DFT results

- a-Si₃N₄ slab terminated by NH₂ (4.3 nm⁻²) and NH (4.3 nm⁻²), reaction N-H* + Ru(EtCp)(dmpd) → N-Ru(EtCp)* + Hdmpd (Ru(EtCp)(dmpd) = (2,4-dimethylpentadienyl)(ethylcyclopentadienyl)ruthenium) at a full inhibitor layer of acetylacetone (enol) (bound by Hacac + NH2* → C5H7O2* + NH3; 3.4 per nm²), surface cell area 1.16 nm²: optB88-vdW//r2SCAN+rVV10 (remark: not checked against measurements; from a constrained structure, not a true saddle; its edge-sharing tetrahedra may be unusually reactive; one patch of a glass that a learned potential made; other bonds change too; the slab has a lower form) ΔE‡ relative to the separated reactants 4.93 eV, energy barrier with respect to the adsorbed state 5.87 eV, change in transition-state energy on inhibition, inhibited minus uninhibited, most favourable site on each surface 4.87 eV
- bare Pt(111) slab, reaction [C6H15O3Si]* + Ru(tmm)(CO)3 → [C6H15O3Si]Ru(tmm)(CO)2* + CO (Ru(tmm)(CO)3 = tricarbonyl(trimethylenemethane)ruthenium) at a full inhibitor layer of trimethoxy(propyl)silane (bound by Si(nPr)(OMe)3 → SiC6H15O3* + ½ H2; 1.8 per nm²), surface cell area 1.67 nm²: r2SCAN+rVV10 (remark: not checked against measurements; an unconfirmed saddle) ΔE‡ relative to the separated reactants 1.28 eV, energy barrier with respect to the adsorbed state 1.87 eV
- a-SiO₂ slab with 4.1 surface OH per nm², reaction O-[C2H6ClSi]* + HfCl4 → O-HfCl3* + [C2H6ClSi]Cl at a full inhibitor layer of dichlorodimethylsilane (bound by SiMe2Cl2 + H* → SiC2H6Cl* + HCl; 2.8 per nm²), less one molecule per cell,, surface cell area 1.45 nm²: optB88-vdW//r2SCAN+rVV10 (remark: not checked against measurements; one patch of a glass that a learned potential made; the slab has a lower form) ΔE‡ relative to the separated reactants 1.13 eV, energy barrier with respect to the adsorbed state 2.10 eV, reaction energy from the separated reactants to the adsorbed products -0.09 eV, reaction energy including product desorption, relative to the separated reactants -0.04 eV
- bare Cu(111) slab, reaction [C4H10O3P]* + MoCl5 → Cl* + [C4H10O3P]MoCl4* at a full inhibitor layer of butylphosphonic acid (bound by BuPO3H2 → PC4H10O3* + ½ H2; 5.4 per nm²), less one molecule per cell,, surface cell area 1.48 nm²: r2SCAN+rVV10 (remark: not checked against measurements; the reference layer relaxed to a lower form; the top may be a constrained point on the way into the layer) ΔE‡ relative to the separated reactants -0.24 eV
- a-Al₂O₃ slab with 7.2 surface OH per nm², reaction Mo(CO)6 → Mo(CO)5* + CO at a full inhibitor layer of 2,2,6,6-tetramethyl-3,5-heptanedione (enol) (bound by Hthd + OH* → C11H19O2* + H2O; 1.8 per nm²), less one molecule per cell,, surface cell area 1.11 nm²: rev-vdW-DF2//r2SCAN+rVV10 (remark: not checked against measurements; one patch of a glass that a learned potential made; the slab has a lower form) ΔE‡ relative to the separated reactants 0.59 eV, energy barrier with respect to the adsorbed state 1.15 eV, reaction energy from the separated reactants to the adsorbed products -0.03 eV, reaction energy including product desorption, relative to the separated reactants 0.16 eV
- organosilica glass (SiCOH) with Si:CH3 = 3:2 (model composition Si₂₇C₁₈O₄₅H₅₄), reaction Si-O + CH3OH → Si-OCH3 + H-O of one molecule with one Si-O bond, one typical bond, r = 1.62 Å, θ(Si–O–Si) = 150°, nearest neighbors of attacked Si: 3 O and 1 C, of leaving O: 2 Si: r2SCAN+rVV10 (remark: barely checked against measurements; the glass is a bond-switching model; probably about 0.2 eV too low, to judge by coupled cluster on molecules) transition-state energy relative to the gas-phase molecule and pristine glass 1.26 eV, barrier to reaction from the molecule's energetically most favourable state beside the bond 1.67 eV
- bare Ru(0001) slab, reaction Ru(tmm)(CO)3 → C7H5O3Ru* + H* (by C-H scission; Ru(tmm)(CO)3 = tricarbonyl(trimethylenemethane)ruthenium) at a full inhibitor layer of isopropanol (bound by iPrOH → C3H7O* + ½ H2; 3.8 per nm²), surface cell area 1.57 nm²: r2SCAN+rVV10 (remark: not checked against measurements) ΔE‡ relative to the separated reactants 0.26 eV, energy barrier with respect to the adsorbed state 0.75 eV, change in transition-state energy on inhibition, inhibited minus uninhibited, most favourable site on each surface 3.89 eV, reaction energy from the separated reactants to the adsorbed products -0.55 eV
- clean TiN(100), reaction [C6H6N]* + Ru(C6H6)(chd) → [C6H6N]Ru(C6H6)* + chd (Ru(C6H6)(chd) = (benzene)(1,3-cyclohexadiene)ruthenium) at a full inhibitor layer of aniline (bound by aniline → C6H6N* + ½ H2; 4.5 per nm²), surface cell area 1.78 nm²: optB88-vdW//r2SCAN+rVV10 (remark: not checked against measurements; from a constrained structure, not a true saddle) ΔE‡ relative to the separated reactants 4.81 eV, energy barrier with respect to the adsorbed state 5.51 eV
- bare W(110) slab, reaction Mo(CO)6 → Mo(CO)5* + CO* at a full inhibitor layer of ethanethiol (bound by EtSH → C2H5S* + ½ H2; 6.1 per nm²), surface cell area 1.48 nm²: optB88-vdW//r2SCAN+rVV10 (remark: not checked against measurements; the inhibitors move aside, over an unknown barrier) ΔE‡ relative to the separated reactants 2.25 eV, energy barrier with respect to the adsorbed state 2.70 eV, change in transition-state energy on inhibition, inhibited minus uninhibited, most favourable site on each surface 6.75 eV, reaction energy from the separated reactants to the adsorbed products 0.16 eV
- bare CoSi₂(111) slab with a Si-Co-Si top trilayer, reaction MoO2Cl2 → MoOCl2* + O*, surface cell area 1.10 nm²: rev-vdW-DF2//r2SCAN+rVV10 (remark: r2SCAN+rVV10 missed its lab check on barriers; a higher saddle may lie on the way; other bonds change too) ΔE‡ relative to the separated reactants -1.98 eV
- fluorinated silicate glass (SiOF) containing 7 at.% F (Si₃₆F₈O₆₈ cell), reaction Si-O + H2 → Si-H + H-O of one molecule with one Si-O bond, averaged over 3 representative bonds: PBE0-D3(BJ) on r2SCAN+rVV10 geometries (remark: barely checked against measurements; the glass is a bond-switching model; probably about 0.2 eV too low, to judge by coupled cluster on molecules; at some sites a higher saddle may lie on the way) transition-state energy relative to the gas-phase molecule and pristine glass 2.60 eV, barrier to reaction from the molecule's energetically most favourable state beside the bond 2.75 eV
- bare Mo(110) slab, reaction MoCp2H2 → MoH(C5H5)2* + H* (MoCp2H2 = bis(cyclopentadienyl)dihydridomolybdenum) at a full inhibitor layer of bis(dimethylamino)dimethylsilane (bound by SiMe2(NMe2)2 → SiC6H17N2* + ½ H2; 2.0 per nm²), less one molecule per cell,, surface cell area 1.54 nm²: r2SCAN+rVV10 (remark: not checked against measurements) ΔE‡ relative to the separated reactants -2.01 eV, energy barrier with respect to the adsorbed state 0.18 eV, change in transition-state energy on inhibition, inhibited minus uninhibited, most favourable site on each surface 1.26 eV, reaction energy from the separated reactants to the adsorbed products -2.75 eV
- a-HfO₂ slab with 6.7 surface OH per nm², reaction O-H* + HfCp2Cl2 → O-Hf(C5H5)2Cl* + HCl (HfCp2Cl2 = dichlorobis(cyclopentadienyl)hafnium) at a full inhibitor layer of aniline (bound by aniline + OH* → C6H6N* + H2O; 4.2 per nm²), surface cell area 1.19 nm²: r2SCAN+rVV10 (remark: not checked against measurements; from a constrained structure, not a true saddle; one patch of a glass that a learned potential made) ΔE‡ relative to the separated reactants 3.78 eV, energy barrier with respect to the adsorbed state 4.52 eV, change in transition-state energy on inhibition, inhibited minus uninhibited, most favourable site on each surface 4.34 eV